At the DFT-PBEsol level, CrPt5 [P4/mmm] (+1% biaxial strain in the (001) plane, other dimensions held) (remark: doubtful) shows a maximum atom-resolved spin moment of 0.605 Bohr magnetons, a magneto-crystalline anisotropy energy per atom (positive values indicate an easy axis) of 0.015 meV per atom and a magnetocrystalline anisotropy energy per unit volume (positive values favor an easy axis) of 0.166 MJ/m³.
According to vdW-DF-C09, NaCuMnSe2 [Cm] (+1.6% biaxial strain in the (001) plane) has a maximum atom-resolved spin moment of 4.144 Bohr magnetons.
At the LDA+U level, manganese cadmium oxide (Mn₃CdO₄) [R3̄m, #166] shows a maximum atom-resolved spin moment of 3.986 Bohr magnetons.
At the HSE06+D3 level, beta-oxygen (+2% biaxial strain in (0001), no Poisson relaxation) shows a maximum atom-resolved spin moment of 0.831 Bohr magnetons, a strain energy of -1.241 meV per atom and an avg. in-plane stress (+ = tension) of 0.153 GPa.
At the M11 level, C₆H₈Cl₆Cu₂N₄ [P1̄, #2] (remark: not the ground state) shows a maximum atom-resolved spin moment of 0.738 Bohr magnetons.
At the hybrid DFT (HSE06) level, Eu2H3Cl [P-3m1] (+0.8% biaxial strain in the (0001) plane) shows a maximum atom-resolved spin moment of 6.715 Bohr magnetons and an avg. in-plane stress (+ = tension) of 0.836 GPa.
According to HISS, copper chromium tantalum sulfide (Cu₂Cr₃TaS₈) [R3̄m, #166] (moments aligned in the same direction) has a maximum atom-resolved spin moment of 2.801 Bohr magnetons.
At the hybrid DFT (HSE06) level, hexagonal rubidium hexafluoromanganate(IV) (FM state) shows a maximum atom-resolved spin moment of 2.890 Bohr magnetons.
At the DFT (r2SCAN) level, sodium cobalt fluoride (Na₂CoF₆) [Fm3̄m, #225] shows a maximum atom-resolved spin moment of 3.458 Bohr magnetons.
According to DFT (r2SCAN), Li₂MoF₆ (lithium hexafluoromolybdate(IV)) [P312, #149] (-1.5% biaxial strain in (0001), no Poisson relaxation) has a maximum atom-resolved spin moment of 1.704 Bohr magnetons, a strain energy of -12.16 meV per atom and an avg. in-plane stress (+ = tension) of -1.988 GPa.
According to DFT (r2SCAN), CrCdO6I [P-31c] (spins ferromagnetic) has a maximum atom-resolved spin moment of 2.804 Bohr magnetons.
At the hybrid DFT (HSE06) level, Fe₆CN₂ [P3̄1m, #162] (pressurized to 15 GPa) shows a maximum atom-resolved spin moment of 2.424 Bohr magnetons.
According to hybrid DFT (HSE06), barium titanium aluminum oxide (BaTi₂AlO₆) [Cm, #8] (uniaxial strain ε = +2% along [001]) has a maximum atom-resolved spin moment of 0.884 Bohr magnetons.
According to N12, Cd₄MnS₄Se [I4̄, #82] (AFM stacking of FM (101) layers) has a maximum atom-resolved spin moment of 4.185 Bohr magnetons.
According to HSE12, MnNb2O6 [P42/mnm] (on the lattice of CuNb2O6) has a maximum atom-resolved spin moment of 4.380 Bohr magnetons.
According to DFT (LDA), the Fe-Pd-Au compound FePd₄Au [Pmmm, #47] (up-down-up-down spin configuration) has a maximum atom-resolved spin moment of 3.049 Bohr magnetons and an energy relative to the FM-initialized state of 78.52 meV per Fe atom.
At the DFT-PBEsol level, zinc molybdenum fluoride (ZnMoF₆) [R3̄, #148] shows a maximum atom-resolved spin moment of 1.685 Bohr magnetons.
According to MGGAC, manganese gold nitride (Mn₃AuN) [P4̄m2, #115] has a maximum atom-resolved spin moment of 3.630 Bohr magnetons.
According to hybrid DFT (HSE06), Gd2CuO4 [I4/mmm] (at 2 GPa) has a maximum atom-resolved spin moment of 6.840 Bohr magnetons.
At the DFT-PBEsol level, rubidium uranium bromide (Rb₂UBr₆) [Fm3̄m, #225] (+3% (001) biaxial strain) shows a maximum atom-resolved spin moment of 1.920 Bohr magnetons, a strain energy of 2.507 meV per atom and an avg. in-plane stress (+ = tension) of 0.371 GPa.
At the hybrid DFT (HSE06) level, the Fe-Ga-Cd compound Fe₃GaCd₂ [P4/mmm, #123] (lattice fixed to that of Fe₃GaAl₂) shows a maximum atom-resolved spin moment of 2.953 Bohr magnetons.
At the hybrid DFT (HSE06) level, rubidium iridium bismuth oxide (RbIrBiO₆) [P312, #149] shows a maximum atom-resolved spin moment of 1.459 Bohr magnetons.
According to rVV10, C₁₀H₆Cl₂CuI₄N₂ [P1̄, #2] has a maximum atom-resolved spin moment of 0.511 Bohr magnetons.
According to r²SCAN+D3(BJ), C4H12Br4FeP [F-43m] (+1% biaxial strain in the (001) plane) has a maximum atom-resolved spin moment of 3.861 Bohr magnetons, a strain energy of 0.154 meV per atom and an avg. in-plane stress (+ = tension) of 0.167 GPa.
According to rVV10, NiTeMoO₆ [P2₁2₁2, #18] (remark: not the ground state) has a maximum atom-resolved spin moment of 1.592 Bohr magnetons.
At the rVV10 level, OsS2Br12 [C2/m] shows a maximum atom-resolved spin moment of 1.217 Bohr magnetons.
At the HSE06+D3(BJ) level, VMo₃Se₆Te₂ [P3m1, #156] shows a maximum atom-resolved spin moment of 1.263 Bohr magnetons.
At the HISS level, U₃O₈ (triuranium octoxide) [Cmmm, #65] (+2.25% biaxial strain in (010), no Poisson relaxation) shows a maximum atom-resolved spin moment of 0.865 Bohr magnetons.
At the DFT (LDA) level, BaVO3 [Pm-3m] (+1.5% uniaxial strain along [111]) (remark: doubtful) shows a maximum atom-resolved spin moment of 0.004 Bohr magnetons.
At the RS-DDH level, thallium nickel aluminum fluoride (TlNiAlF₆) [P312, #149] (+2.4% (0001) biaxial strain) shows a maximum atom-resolved spin moment of 1.825 Bohr magnetons.
At the DFT (LDA) level, NdSBr [P4/nmm, #129] shows a maximum atom-resolved spin moment of 3.404 Bohr magnetons.
At the revTPSS level, beta-LiVPO₅ shows a maximum atom-resolved spin moment of 0.974 Bohr magnetons.